TaPdF6 (C2/m)
functional: r²SCAN+D3(BJ)
average volume per atom: 14.8 Å3/atom

GaCuGe(110) slab (F-43m), film 6.1 angstroms in thickness
functional: DFT-LDA
vacuum work function: 4.75 eV

perovskite PbCaO3(100) slab, film 8.9 angstroms in thickness
functional: DFT-LDA
conduction band minimum below the vacuum level: 5.61 eV

AlAgSe2O8 (C2/m), In(Al), on 1 of 4 sublattice sites
functional: HSE06 hybrid DFT
calculated largest energy gap near the Fermi level: 3.435 eV
calculated HOMO-LUMO gap: 3.435 eV

TiHf3S2Se6 (C2/m)
functional: rVV10
mean density of states in a window of roughly ±0.4 eV centred on E_F: 0.180 states/eV per atom

Ni2CaSiAs (I4mm), Ga(As), on 1 of 5 sublattice sites
functional: r2SCAN meta-GGA
mean density of states in a window of roughly ±0.4 eV centred on E_F: 0.582 states/eV per atom

RuPt (R-3m), (11-20) surface, 4.1 Å film
functional: r2SCAN meta-GGA
mean density of states in a window of roughly ±0.2 eV centred on E_F: 1.744 states/eV per atom

AlB2 (P6/mmm), Mn(Al), on 1 of 24 sublattice sites
functional: DFT (PBEsol)
mean density of states in a window of roughly ±0.4 eV centred on E_F: 0.140 states/eV per atom
spin polarization near the Fermi level: 4.37 %
M_tot per cell: 2.059 μ_B
maximum local spin moment: 1.857 μ_B

Zn3Al (P4/mmm), neutral Zn-on-Al antisite, 32-atom cell, Al-rich
functional: r2SCAN meta-GGA
remark: doubtful
E_f: -0.13 eV

AuRh2Zr2 (P4/mbm)
functional: r2SCAN meta-GGA
mean density of states in a window of roughly ±0.2 eV centred on E_F: 0.670 states/eV per atom

Cu2CeSi2, (100) film, ≈8 Å thick, Ce → Y substitution at the outermost Ce sites
functional: PBEsol+SOC
calculated electronic band gap: 0.00 eV

Pt3AuPd2Cu6 (I4mm)
functional: DFT (PBEsol)
E_f: -0.11 eV per atom

Hf5Sc3P8 (R-3m)
functional: HSE06 hybrid DFT
mean density of states in a window of roughly ±0.4 eV centred on E_F: 0.293 states/eV per atom
isotropic shear modulus μ (Hill approximation): 85.42 GPa
polycrystalline Young's modulus (Hill): 211.4 GPa
C11: 242.5 GPa
C12: 66.00 GPa
C13: 94.11 GPa

CoNbHfSi2 (C2/m)
functional: r2SCAN meta-GGA
mean density of states in a window of roughly ±0.4 eV centred on E_F: 0.537 states/eV per atom

NbTa2C3(10-10) slab (P-3m1), film 10.9 angstroms in thickness
functional: r2SCAN meta-GGA
surface energy γ: 3.36 J m⁻²

Sn2HfSe6 (P-31m), sheet, 2-layer
functional: HSE06+D3
ionization potential: 6.70 eV

Y3La2(11-20) slab (R-3m), film 7.2 angstroms in thickness
functional: r2SCAN meta-GGA
vacuum work function: 2.89 eV

Ga3Rh3Fe3Ti2Hf (Imm2)
functional: MACE-MPA-0 (machine-learned potential)
E_f: -0.59 eV per atom

Hg3Cd4S5Se2 (Cm)
functional: HSE06 hybrid DFT
calculated largest energy gap near the Fermi level: 0.720 eV
calculated HOMO-LUMO gap: 0.720 eV

Y6Ge2As3Se (P-1), neutral Se(Ge), periodic cell with 36 atoms
functional: HSE06 hybrid DFT
mean density of states in a window of roughly ±0.4 eV centred on E_F: 0.187 states/eV per atom

Co2Ti3 (P4/mmm), Ir(Co) (13-fold site), on 1 of 16 sublattice sites
functional: r2SCAN meta-GGA
remark: doubtful
substitution energy: -1.42 eV

SnSTe (Pmc21)
functional: HSE06+D3(BJ)
mean density of states in a window of roughly ±0.4 eV centred on E_F: 0.108 states/eV per atom

TaWAs3(100) slab (C2/m), film 16.6 angstroms in thickness
functional: r2SCAN meta-GGA
mean density of states in a window of roughly ±0.2 eV centred on E_F: 0.464 states/eV per atom

PbCdSe2 (P63mc), (10-10) surface, 11.0 Å film
functional: HSE06@PBE
calculated electronic band gap: 1.96 eV

BaSrZn2Sn2 (P-3m1), (11-20) surface, 4.6 Å film
functional: DFT (PBEsol)
surface energy γ: 0.77 J m⁻²

Al5RhLa (P4/mmm)
functional: PBEsol+DMFT
largest long-lived d-shell local moment in the paramagnetic state: 0.010 μ_B
largest unscreened (instantaneous) d-shell local moment: 1.106 μ_B

Heusler AlFe2Ti(110) slab, film 4.1 angstroms in thickness
functional: DFT (PBEsol)
remark: doubtful
mean density of states in a window of roughly ±0.2 eV centred on E_F: 1.119 states/eV per atom
spin polarization near the Fermi level: -60.03 %
maximum local spin moment: 1.506 μ_B

Sn3ZnRh4Sr2 (P-4m2), neutral v(Sn) (4-fold site), 30-atom cell, chemical potentials of the pure elements
functional: MACE-MPA-0 (machine-learned potential)
E_f: 2.30 eV

NbSe2 (Cm)
functional: r2SCAN meta-GGA
mean density of states in a window of roughly ±0.4 eV centred on E_F: 0.710 states/eV per atom

Ag8Y(110) slab (I4/mmm), film 12.4 angstroms in thickness
functional: r²SCAN+SOC
mean density of states in a window of roughly ±0.2 eV centred on E_F: 0.434 states/eV per atom

TaSn2TiS8 (P2/m)
functional: rVV10
E_f: -0.86 eV per atom

Ta2S3(110) slab (P21/m), film 5.7 angstroms in thickness
functional: DFT (PBEsol)
vacuum work function: 4.55 eV